When ordered Mg0.5Cd1.5CuO3 [No. 156] (biaxially strained by +0.8% in the (0001) plane) is calculated with r2SCAN, the lattice constant a is 3.591 Å, the lattice constant c is 14.69 Å, the density is 5.918 g/cm³, the mean distance to the nearest neighbour is 2.052 Å, the shortest distance from Cu to its first shell of neighbours is 1.863 Å and the longest distance from Cu to its first shell of neighbours is 2.133 Å.